First-principles data

* monoclinic (P21/c) ZrO2 with Gd on 3.12% of the cation sites and F on 1.56% of the anion sites, stress-free, one quasi-random Zr31GdO63F cell: r²SCAN+rVV10 average Born effective charge of Gd 4.00 e, average Born effective charge of Zr 5.29 e, average Born effective charge of O -2.64 e, average Born effective charge of F -1.55 e